Al9LaMg2 [#166], (01-12) facet, outermost layer 3 Al, subsurface Mg / r2SCAN / direction-averaged surface stress (tensile positive): 0.8 N/m